Simulation summary

Crystal, Symmetry, Case, Functional, Remark, Result, observed
Mg4ZrS5, P6_3/mmc, (10-17) surface plane, r²SCAN, may be polar, surface energy 1.03 J/m2, -
Ga2Al7As9, P63cm, Ga vacancy, "the study of a defect (r²SCAN+rVV10, against HSE06's band edges, with one trapped carrier's self-interaction removed)", -, "defect's formation energy in mid-gap, under the growth that favours it 2.45 eV", -
GeTeSe, I2_12_12_1, -, HSE, -, calculated least direct gap 1.48 eV; calculated band gap with spin-orbit coupling 1.18 eV, -
CaLa3Ga4, Pmmn, (001) surface plane, r²SCAN+rVV10, -, surface energy 0.62 J/m2, -
MnTa3S6, P6_322, -, r²SCAN, -, density 7.16 g/cm³; energy above competing phases -31 meV/atom; cohesive energy 5.76 eV/atom; states at Fermi level 0.27 per eV per atom, -
NaIr2Si2, P4/nmm, -, r²SCAN, -, density 9.51 g/cm³; energy above competing phases 33 meV/atom; cohesive energy 5.56 eV/atom; states at Fermi level 0.31 per eV per atom, -
Ni3N, Cmmm, (010) surface plane, r²SCAN, "on (010), O next to Ni, H to N", barrier to splitting gaseous H2O in r2SCAN 0.57 eV; barrier to splitting adsorbed H2O in r2SCAN 0.89 eV; transition-state energy for splitting H2O in r2SCAN 0.57 eV; energy of H2O's fragments side by side in r2SCAN 0.47 eV, -
ZrTi3N4, Pm-3m, -, r²SCAN, -, shear modulus 184 GPa; Young's modulus 453 GPa, -
Ba6Mg19Al4, Immm, -, r²SCAN, the magnetic order is undecided, largest atomic moment 0.03 μB; magnetisation 0.01 T; size of the spin polarisation at Fermi level 1 %, -
LiGdAg2Ir2(SO4)6, Cc, -, r²SCAN, -, density 5.00 g/cm³; energy above competing phases 17 meV/atom; cohesive energy 4.54 eV/atom, -
silica sodalite (SiO2), Im-3m, -, r²SCAN, -, density 1.68 g/cm³; energy above competing phases 20 meV/atom; cohesive energy 6.45 eV/atom, "SiO2 (amorphous, fused quartz glass): density = 2.2 g/cm³ (293 K); SiO2 (quartz, P3121): cohesive energy = 434 kcal/mol"
Cd5Al4S11, C2, -, r²SCAN+rVV10, -, bulk modulus 47 GPa, -
V2W4O17, C2/m, -, r²SCAN, -, formation energy -2.33 eV/atom, -
Mn2CrSbO6, P-1, -, r²SCAN+U, -, magnetic moment 0.00 μB/atom, -
Ba2La5As3S4, R3m, -, r²SCAN, -, formation energy -2.19 eV/atom, -
Ca5Ir3O12, P-62m, -, r²SCAN, -, density 6.57 g/cm³; energy above competing phases -27 meV/atom; cohesive energy 5.45 eV/atom; states at Fermi level 0.15 per eV per atom, -
scheelite-type ZrGeO4, -, neutral germanium vacancy defect (v_Ge), r²SCAN, -, change of the net moment by a vacancy 0.00 μB, -
Ga4SnO8, C2/m, -, HSE, -, calculated least direct gap 4.10 eV; density 5.81 g/cm³; energy above competing phases 2 meV/atom, -
Ca4Y2WO8F4, P-1, -, r²SCAN+rVV10, -, volume 13.5 Å³/atom, -
Ti2Cu2P3, R-3m, -, r²SCAN, -, density 5.12 g/cm³; energy above competing phases 42 meV/atom; cohesive energy 4.67 eV/atom; states at Fermi level 0.42 per eV per atom, -
In4Nb7Mo5O24, P2_1/m, -, r²SCAN, -, magnetic moment 0.00 μB/atom, -
Pr2C24Br5, C2/m, -, r²SCAN+rVV10, 4f moments left out, magnetic moment 0.00 μB/atom, -
U4CN3, R-3m, -, r²SCAN, -, density 13.84 g/cm³; energy above competing phases 17 meV/atom; cohesive energy 6.67 eV/atom; states at Fermi level 0.79 per eV per atom, -
AuIn18Sb5S36, Pm, -, HSEsol, -, formation energy -0.53 eV/atom, -